Calculated properties

crystal; space group; functional; result
Ti6Ni7Ga16; Fm-3m; r2SCAN; "electrons per atom (filled shells, Ga 4p) 2.3; band centre from the Fermi level (filled shells, Ga 4p) -4.20 eV"
Cs2KGaP2; Ibam; r2SCAN+rVV10; "electrons per atom (filled shells, Cs 5p) 5.9; band centre from the valence band top (filled shells, Cs 5p) -9.66 eV; electrons per atom (filled shells, K 3p) 6.0; band centre from the valence band top (filled shells, K 3p) -14.69 eV; electrons per atom (filled shells, Ga 4s) 1.1; band centre from the valence band top (filled shells, Ga 4s) -6.30 eV"
InZnTlBr4; No. 11; r2SCAN+rVV10; "electrons per atom (filled shells, Tl 6s) 2.0; band centre from the valence band top (filled shells, Tl 6s) -3.81 eV; electrons per atom (filled shells, Tl 6p) 0.8; electrons per atom (filled shells, Zn 3d) 10; band centre from the valence band top (filled shells, Zn 3d) -6.14 eV; electrons per atom (filled shells, In 5s) 2.0"
RhPdZnSn; I-4m2; r2SCAN; "electrons per atom (filled shells, Sn 5s) 1.4; band centre from the Fermi level (filled shells, Sn 5s) -8.85 eV; electrons per atom (filled shells, Sn 5p) 2.9; band centre from the Fermi level (filled shells, Sn 5p) -4.49 eV"
LaMgIrSi2; I-4m2; r2SCAN; "electrons per atom (filled shells, Si 3p) 3.2; band centre from the Fermi level (filled shells, Si 3p) -3.05 eV"
Fe2P3S; No. 6; r2SCAN; "electrons per atom (filled shells, Fe 3d) 7.0; band centre from the Fermi level (filled shells, Fe 3d) -2.07 eV; electrons per atom (filled shells, P 3p) 3.4; band centre from the Fermi level (filled shells, P 3p) -4.12 eV; electrons per atom (filled shells, S 3p) 4.3; band centre from the Fermi level (filled shells, S 3p) -5.09 eV"
Ga3MnHf2; No. 194; r2SCAN; "electrons per atom (filled shells, Ga 4p) 2.4; band centre from the Fermi level (filled shells, Ga 4p) -3.75 eV"
Au2AgBaSi; No. 123; r2SCAN; "electrons per atom (filled shells, Ba 5p) 6.0; band centre from the Fermi level (filled shells, Ba 5p) -14.40 eV; electrons per atom (filled shells, Ag 4d) 9.8; band centre from the Fermi level (filled shells, Ag 4d) -5.52 eV; electrons per atom (filled shells, Au 5d) 9.7; band centre from the Fermi level (filled shells, Au 5d) -4.87 eV"
Al4PdIr2La; No. 166; r2SCAN; "electrons per atom (filled shells, Pd 4d) 9.3; band centre from the Fermi level (filled shells, Pd 4d) -4.65 eV; electrons per atom (filled shells, Al 3p) 2.1; band centre from the Fermi level (filled shells, Al 3p) -3.93 eV"
NiZnSb; F-43m; r2SCAN; "electrons per atom (filled shells, Ni 3d) 9.0; band centre from the Fermi level (filled shells, Ni 3d) -2.10 eV; electrons per atom (filled shells, Zn 3d) 10; band centre from the Fermi level (filled shells, Zn 3d) -7.51 eV; electrons per atom (filled shells, Sb 5s) 1.7; band centre from the Fermi level (filled shells, Sb 5s) -10.02 eV"
Ba2B6O13H4; No. 4; r2SCAN; "electrons per atom (filled shells, Ba 5p) 5.9; band centre from the valence band top (filled shells, Ba 5p) -10.35 eV; electrons per atom (filled shells, H 1s) 0.4; band centre from the valence band top (filled shells, H 1s) -6.19 eV; electrons per atom (filled shells, B 2p) 1.1; band centre from the valence band top (filled shells, B 2p) -5.38 eV"
CaZrRuO6; P-31c; r2SCAN; "electrons per atom (filled shells, Zr 4d) 1.7; band centre from the Fermi level (filled shells, Zr 4d) -3.70 eV; electrons per atom (filled shells, Ru 4d) 5.4; band centre from the Fermi level (filled shells, Ru 4d) -4.89 eV; electrons per atom (filled shells, O 2p) 4.9; band centre from the Fermi level (filled shells, O 2p) -2.79 eV"
Ce(SO4)(OH); P21/c; r2SCAN+U; "electrons per atom (filled shells, Ce 5d) 1.1; band centre from the valence band top (filled shells, Ce 5d) -5.69 eV; electrons per atom (filled shells, Ce 4f) 1.2; band centre from the valence band top (filled shells, Ce 4f) -0.20 eV; electrons per atom (filled shells, H 1s) 0.3; band centre from the valence band top (filled shells, H 1s) -7.08 eV"
C16H16N4O; P-1; r2SCAN+rVV10; "electrons per atom (filled shells, C 2p) 2.8; band centre from the valence band top (filled shells, C 2p) -5.46 eV; electrons per atom (filled shells, H 1s) 0.6; band centre from the valence band top (filled shells, H 1s) -6.61 eV; electrons per atom (filled shells, O 2p) 4.5; band centre from the valence band top (filled shells, O 2p) -4.88 eV"
AlInYLa; No. 99; r2SCAN; "electrons per atom (filled shells, La 5d) 2.3; band centre from the Fermi level (filled shells, La 5d) -1.84 eV; electrons per atom (filled shells, La 4f) 0.1; band centre from the Fermi level (filled shells, La 4f) -1.05 eV; electrons per atom (filled shells, Y 4d) 2.1; band centre from the Fermi level (filled shells, Y 4d) -2.07 eV"
RhNiLa2; No. 225; r2SCAN; "electrons per atom (filled shells, Rh 4d) 8.4; band centre from the Fermi level (filled shells, Rh 4d) -2.34 eV"
La6RuIr2Br3; C2/m; r2SCAN+rVV10; "electrons per atom (filled shells, La 5d) 2.0; band centre from the Fermi level (filled shells, La 5d) -2.29 eV; electrons per atom (filled shells, La 4f) 0.2; band centre from the Fermi level (filled shells, La 4f) -2.17 eV; electrons per atom (filled shells, Ru 4d) 7.5; band centre from the Fermi level (filled shells, Ru 4d) -1.78 eV"
PdCoNiS4; No. 74; r2SCAN; "electrons per atom (filled shells, S 3p) 4.5; band centre from the Fermi level (filled shells, S 3p) -4.39 eV"
Zn2Co4Fe; No. 65; r2SCAN; "electrons per atom (filled shells, Fe 3d) 6.7; band centre from the Fermi level (filled shells, Fe 3d) -3.33 eV; electrons per atom (filled shells, Co 3d) 7.8; band centre from the Fermi level (filled shells, Co 3d) -2.98 eV; electrons per atom (filled shells, Zn 3d) 10; band centre from the Fermi level (filled shells, Zn 3d) -7.45 eV"
Mo2BiS2; No. 11; r2SCAN; "electrons per atom (filled shells, S 3p) 4.3; band centre from the Fermi level (filled shells, S 3p) -4.75 eV"
LiInPaSe3; P21/m; r2SCAN+rVV10; "electrons per atom (filled shells, In 5s) 1.9; band centre from the valence band top (filled shells, In 5s) -3.63 eV; electrons per atom (filled shells, In 5p) 0.9; electrons per atom (filled shells, Pa 6d) 2.4; electrons per atom (filled shells, Pa 5f) 1.8; band centre from the valence band top (filled shells, Pa 5f) -0.98 eV"
Ga21Ni10Yb4; No. 12; r2SCAN; "electrons per atom (filled shells, Ga 4s) 1.0; band centre from the Fermi level (filled shells, Ga 4s) -6.62 eV; electrons per atom (filled shells, Ga 4p) 2.1; band centre from the Fermi level (filled shells, Ga 4p) -3.73 eV"
AuAgSe; No. 9; r2SCAN+rVV10; "electrons per atom (filled shells, Ag 4d) 9.9; band centre from the valence band top (filled shells, Ag 4d) -3.44 eV; electrons per atom (filled shells, Au 5d) 9.6; band centre from the valence band top (filled shells, Au 5d) -3.45 eV; electrons per atom (filled shells, Se 4p) 4.7; band centre from the valence band top (filled shells, Se 4p) -3.07 eV"
Na2PaMoO6; C2/m; r2SCAN; "electrons per atom (filled shells, O 2p) 4.8; band centre from the valence band top (filled shells, O 2p) -4.14 eV"